With r²SCAN, we obtain for intermetallic MnFe3Ir12 (P4/mmm, No. 123) a field gradient Vzz (Mn) of -1.43 ×10²¹ V/m², a field gradient's asymmetry (Mn) of 0.14, a quadrupole coupling size (Mn) of 11.4 MHz and a highest NQR line (Mn) of 3.42 MHz. With r²SCAN, we obtain for intermetallic LaHfPd2 (R-3m, No. 166) a field gradient Vzz (La) of -6.85 ×10²¹ V/m², a field gradient's asymmetry (La) of 0.00, a quadrupole coupling size (La) of 34.1 MHz, a highest NQR line (La) of 7.31 MHz, a field gradient Vzz (Hf) of 42.9 ×10²¹ V/m² and a field gradient's asymmetry (Hf) of 0.00. With r2SCAN+rVV10, we obtain for intermetallic LaBi3 (Cmcm, No. 63) a field gradient Vzz (La) of 5.40 ×10²¹ V/m², a field gradient's asymmetry (La) of 0.32, a quadrupole coupling size (La) of 26.9 MHz and a highest NQR line (La) of 5.70 MHz. With r2SCAN+rVV10, we obtain for Ba2Sn3S8 (barium tin sulfide) (C2/m, No. 12) a field gradient Vzz (Ba) of -12.5 ×10²¹ V/m², a field gradient's asymmetry (Ba) of 0.30, a quadrupole coupling size (Ba) of 71.4 MHz and a highest NQR line (Ba) of 36.2 MHz. With r²SCAN, we obtain for Sr2MgAg3 (Cm) a field gradient Vzz (Mg) of 0.48 ×10²¹ V/m², a field gradient's asymmetry (Mg) of 0.09, a quadrupole coupling size (Mg) of 2.30 MHz and a highest NQR line (Mg) of 0.690 MHz. Calculations on Sr2SnVO6 (strontium tin vanadium oxide) (P21/c, No. 14) with r2SCAN+U yield a field gradient Vzz (V) of 6.43 ×10²¹ V/m², a field gradient's asymmetry (V) of 0.12, a quadrupole coupling size (V) of 8.09 MHz and a highest NQR line (V) of 1.73 MHz. Calculations on SrAu4Ga8Si (P4mm) with r²SCAN yield a field gradient Vzz (Sr) of 4.42 ×10²¹ V/m², a field gradient's asymmetry (Sr) of 0.00, a quadrupole coupling size (Sr) of 32.6 MHz, a highest NQR line (Sr) of 5.43 MHz, a field gradient Vzz (Si) of -1.93 ×10²¹ V/m² and a field gradient's asymmetry (Si) of 0.00. Calculations on intermetallic VNiRuIr (Pmmm, No. 47) with r²SCAN yield a field gradient Vzz (V) of -1.54 ×10²¹ V/m², a field gradient's asymmetry (V) of 0.14, a quadrupole coupling size (V) of 1.94 MHz, a highest NQR line (V) of 0.415 MHz, a field gradient Vzz (Ni) of -0.71 ×10²¹ V/m² and a field gradient's asymmetry (Ni) of 0.49. Calculations on intermetallic Ba2SrBi2 (Ibam, No. 72) with r2SCAN+rVV10 yield a field gradient Vzz (Ba) of -8.38 ×10²¹ V/m², a field gradient's asymmetry (Ba) of 0.57, a quadrupole coupling size (Ba) of 47.8 MHz, a highest NQR line (Ba) of 25.2 MHz, a field gradient Vzz (Sr) of -4.18 ×10²¹ V/m² and a field gradient's asymmetry (Sr) of 0.52. Calculations on Pb3Po2Br2 (C2/m, No. 12) with r2SCAN+rVV10 yield a field gradient Vzz (Po) of -9.77 ×10²¹ V/m², a field gradient's asymmetry (Po) of 0.08, a field gradient Vzz (Br) of 7.72 ×10²¹ V/m², a field gradient's asymmetry (Br) of 0.30, a quadrupole coupling size (Br) of 57.6 MHz and a highest NQR line (Br) of 29.2 MHz. Calculations on CsDyMnCl6 (cesium dysprosium manganese chloride) (P312, No. 149) with r2SCAN+U+rVV10 yield a field gradient Vzz (Cs) of -5.30 ×10²¹ V/m², a field gradient's asymmetry (Cs) of 0.00, a quadrupole coupling size (Cs) of 0.439 MHz, a highest NQR line (Cs) of 0.094 MHz, a field gradient Vzz (Mn) of -0.37 ×10²¹ V/m² and a field gradient's asymmetry (Mn) of 0.00. With r²SCAN, we obtain for intermetallic Hf2WMn3 (R-3m, No. 166) a field gradient Vzz (Mn) of -3.04 ×10²¹ V/m², a field gradient's asymmetry (Mn) of 0.27, a quadrupole coupling size (Mn) of 24.3 MHz and a highest NQR line (Mn) of 7.17 MHz. Calculations on CaBi4Cu3O12 (calcium bismuth copper oxide) (Im-3, No. 204) with r2SCAN+U yield a field gradient Vzz (Ca) of 0.00 ×10²¹ V/m², a field gradient Vzz (Bi) of -2.81 ×10²¹ V/m², a field gradient's asymmetry (Bi) of 0.00, a quadrupole coupling size (Bi) of 28.7 MHz, a highest NQR line (Bi) of 4.78 MHz and a field gradient Vzz (Cu) of -6.58 ×10²¹ V/m². Calculations on Ca2Pd3AgGe4 (calcium palladium silver germanide) (P-4m2, No. 115) with r²SCAN yield a field gradient Vzz (Ca) of 0.84 ×10²¹ V/m², a field gradient's asymmetry (Ca) of 0.29, a quadrupole coupling size (Ca) of 0.831 MHz, a highest NQR line (Ca) of 0.177 MHz, a field gradient Vzz (Ag) of 3.11 ×10²¹ V/m² and a field gradient's asymmetry (Ag) of 0.00. Calculations on Na1.5Li1.5CrF6 garnet with r2SCAN+U yield a field gradient Vzz (F) of 7.50 ×10²¹ V/m² and a field gradient's asymmetry (F) of 0.11. Calculations on TlCaScBr6 (thallium calcium scandium bromide) (P-31c, No. 163) with r2SCAN+rVV10 yield a field gradient Vzz (Sc) of -0.33 ×10²¹ V/m², a field gradient's asymmetry (Sc) of 0.00, a quadrupole coupling size (Sc) of 1.77 MHz, a highest NQR line (Sc) of 0.380 MHz, a field gradient Vzz (Br) of 10.9 ×10²¹ V/m² and a field gradient's asymmetry (Br) of 0.87. With r²SCAN, we obtain for In8IrO8 (indium iridium oxide) (Fm-3m, No. 225) a field gradient Vzz (Ir) of 0.00 ×10²¹ V/m², a field gradient Vzz (O) of 3.59 ×10²¹ V/m², a field gradient's asymmetry (O) of 0.00, a quadrupole coupling size (O) of 2.22 MHz and a highest NQR line (O) of 0.667 MHz. With r²SCAN, we obtain for YCu2Zn4 (I4/mmm) a field gradient Vzz (Zn) of 2.80 ×10²¹ V/m², a field gradient's asymmetry (Zn) of 0.50, a quadrupole coupling size (Zn) of 8.27 MHz and a highest NQR line (Zn) of 2.37 MHz. Calculations on CuAlAsO (P4/nmm, No. 129) with r²SCAN yield a field gradient Vzz (Cu) of 0.96 ×10²¹ V/m², a field gradient's asymmetry (Cu) of 0.00, a quadrupole coupling size (Cu) of 5.11 MHz, a highest NQR line (Cu) of 2.56 MHz, a field gradient Vzz (Al) of 2.29 ×10²¹ V/m² and a field gradient's asymmetry (Al) of 0.00. Calculations on Pd5RhSe12 (palladium rhodium selenide) (C2/m, No. 12) with r2SCAN+rVV10 yield a field gradient Vzz (Rh) of 4.07 ×10²¹ V/m² and a field gradient's asymmetry (Rh) of 0.02. With r²SCAN, we obtain for AgIn4F12 (silver indium fluoride) (I4/mmm, No. 139) a field gradient Vzz (Ag) of -1.58 ×10²¹ V/m², a field gradient's asymmetry (Ag) of 0.00, a field gradient Vzz (In) of -2.59 ×10²¹ V/m², a field gradient's asymmetry (In) of 0.92, a quadrupole coupling size (In) of 48.3 MHz and a highest NQR line (In) of 7.48 MHz. Calculations on NaTl3(SeO4)2 (P-3m1) with r²SCAN yield a field gradient Vzz (Na) of -0.088 ×10²¹ V/m², a field gradient's asymmetry (Na) of 0.00, a quadrupole coupling size (Na) of 0.221 MHz, a highest NQR line (Na) of 0.111 MHz, a field gradient Vzz (Se) of -2.41 ×10²¹ V/m² and a field gradient's asymmetry (Se) of 0.00. With r²SCAN, we obtain for Y2MgPd4Ge3 (yttrium magnesium palladium germanide) (P-4m2, No. 115) a field gradient Vzz (Y) of 3.26 ×10²¹ V/m², a field gradient's asymmetry (Y) of 0.77, a field gradient Vzz (Mg) of -0.22 ×10²¹ V/m², a field gradient's asymmetry (Mg) of 0.00, a quadrupole coupling size (Mg) of 1.04 MHz and a highest NQR line (Mg) of 0.312 MHz. With r²SCAN, we obtain for intermetallic Cu6GaSn (Pmm2, No. 25) a field gradient Vzz (Ga) of 1.48 ×10²¹ V/m², a field gradient's asymmetry (Ga) of 0.56, a quadrupole coupling size (Ga) of 6.14 MHz, a highest NQR line (Ga) of 3.23 MHz, a field gradient Vzz (Sn) of 1.55 ×10²¹ V/m² and a field gradient's asymmetry (Sn) of 0.36. With r²SCAN, we obtain for intermetallic LaMg11Ni (C2/m, No. 12) a field gradient Vzz (La) of 4.72 ×10²¹ V/m², a field gradient's asymmetry (La) of 0.57, a quadrupole coupling size (La) of 23.5 MHz, a highest NQR line (La) of 4.86 MHz, a field gradient Vzz (Ni) of -1.17 ×10²¹ V/m² and a field gradient's asymmetry (Ni) of 0.90. With r2SCAN+rVV10, we obtain for CaCuCrTe3 (calcium copper chromium telluride) (P21/m, No. 11) a field gradient Vzz (Ca) of 1.02 ×10²¹ V/m², a field gradient's asymmetry (Ca) of 0.54, a quadrupole coupling size (Ca) of 1.01 MHz, a highest NQR line (Ca) of 0.210 MHz, a field gradient Vzz (Cu) of 1.35 ×10²¹ V/m² and a field gradient's asymmetry (Cu) of 0.87. Calculations on Sc2Ni3IrGe4 (scandium nickel iridium germanide) (P-4m2, No. 115) with r²SCAN yield a field gradient Vzz (Sc) of 1.29 ×10²¹ V/m², a field gradient's asymmetry (Sc) of 0.01, a quadrupole coupling size (Sc) of 6.88 MHz and a highest NQR line (Sc) of 1.48 MHz. Calculations on Ta2VF12 (P-1) with r2SCAN+U+rVV10 yield a field gradient Vzz (Ta) of 5.34 ×10²¹ V/m², a field gradient's asymmetry (Ta) of 0.39, a quadrupole coupling size (Ta) of 410 MHz, a highest NQR line (Ta) of 86.4 MHz, a field gradient Vzz (V) of -0.53 ×10²¹ V/m² and a field gradient's asymmetry (V) of 0.66. With r²SCAN, we obtain for Y8CO4N3 (R-3m, No. 166) a field gradient Vzz (C) of 0.29 ×10²¹ V/m², a field gradient's asymmetry (C) of 0.00, a field gradient Vzz (N) of 0.68 ×10²¹ V/m², a field gradient's asymmetry (N) of 0.81, a quadrupole coupling size (N) of 0.334 MHz and a highest NQR line (N) of 0.318 MHz. Calculations on Ga3Bi (P63/mmc) with r²SCAN yield a field gradient Vzz (Ga) of -5.84 ×10²¹ V/m², a field gradient's asymmetry (Ga) of 0.38, a quadrupole coupling size (Ga) of 24.2 MHz, a highest NQR line (Ga) of 12.4 MHz, a field gradient Vzz (Bi) of -6.13 ×10²¹ V/m² and a field gradient's asymmetry (Bi) of 0.00. Calculations on intermetallic Sc2Zn5In (Cmcm, No. 63) with r²SCAN yield a field gradient Vzz (In) of 2.94 ×10²¹ V/m², a field gradient's asymmetry (In) of 0.73, a quadrupole coupling size (In) of 54.9 MHz and a highest NQR line (In) of 8.74 MHz. With r²SCAN, we obtain for Hf2ZrPtAu2Al3 (Amm2, No. 38) a field gradient Vzz (Hf) of -13.7 ×10²¹ V/m², a field gradient's asymmetry (Hf) of 0.78, a quadrupole coupling size (Hf) of 1114 MHz, a highest NQR line (Hf) of 223 MHz, a field gradient Vzz (Zr) of -6.17 ×10²¹ V/m² and a field gradient's asymmetry (Zr) of 0.93.